DFT results

Zr2InN [P63/mmc] by DFT (PBEsol) => formation energy -1.24 eV/atom
SrZnAl2As [P3m1] by DFT (PBEsol) => formation energy -0.29 eV/atom
Pt2Co2SiPd3 [Pm] by DFT (PBEsol) => formation energy -0.15 eV/atom
LuScO₂I₂ [P4mm, #99] by PBE+D3(BJ) => formation energy -2.83 eV/atom
Nb₂O₅ [P2/m, #10] by DFT (PBEsol) => formation energy -2.75 eV/atom; vs observed: formation enthalpy = -1899.5 kJ/mol (α, 298 K)
ScBN₂ [P3m1, #156] by MACE-MPA-0 (machine-learned potential) => formation energy -0.81 eV/atom
WSTe [R3m, #160] by PBE+D3(BJ) => formation energy -0.47 eV/atom
Hf₂CoNi₃Si₄ [C222, #21] by PET-OMat-S (machine-learned potential) => formation energy -0.74 eV/atom
Bi₂SbFe₃O₉ [C2/m, #12] by PBE+U => formation energy -1.67 eV/atom
Ti₃V₃Al₂C₄ [P-3m1, #164] by DFT (r2SCAN) => formation energy -0.79 eV/atom
Ti₆FeTeS [P-6, #174] by DFT (r2SCAN) => formation energy -0.58 eV/atom
CoZnSe₂ [Cm, #8] by DFT (PBE) => formation energy -0.25 eV/atom
GaB7N4P4 [Pmm2] by PET-MAD-S 1.6+D3(BJ) (machine-learned potential) => formation energy -0.40 eV/atom
Y3Sc2InN6 [Cm] by DFT (PBEsol) => formation energy -1.57 eV/atom
BaCu₂Se₂ [I4/mmm, #139] by WC => formation energy -0.92 eV/atom
TaOTe [Cmmm, #65] by DFT (r2SCAN) (remark: doubtful: it includes the strain energy of another functional's geometry) => formation energy -1.26 eV/atom
RuCo₃GeSi₃ [R3, #146] by DFT (r2SCAN) (remark: doubtful: it includes the strain energy of another functional's geometry) => formation energy -0.39 eV/atom
TaAs₂ [I4/mmm, #139] by PET-MAD-S 1.6 (machine-learned potential) => formation energy -0.22 eV/atom
Pd₂Co₂GeSi [P-6m2, #187] by MACE-MPA-0 (machine-learned potential) (remark: not the ground state) => formation energy -0.21 eV/atom
RuFeS₄ [P2/m, #10] by DFT (PBE) (remark: doubtful: it includes the strain energy of another functional's geometry) => formation energy -0.50 eV/atom
KLiMn₃O₆ [C2, #5] by r2SCAN+rVV10 (remark: doubtful: it includes the strain energy of another functional's geometry) => formation energy -2.06 eV/atom
Sr₂ZrNbO₆ [P4/mmm, #123], initial symmetry P4mm by DFT (PBE) => formation energy -3.05 eV/atom
ZrN [P6₃/mmc, #194], starting from the NiAs-type structure by MACE-MPA-0 (machine-learned potential) => formation energy -1.41 eV/atom; vs observed: ZrN (rock-salt, Fm-3m): formation enthalpy = -88 kcal/mol (298 K)
ZrNbB₄ [P6/mmm, #191] by LAK => formation energy -0.86 eV/atom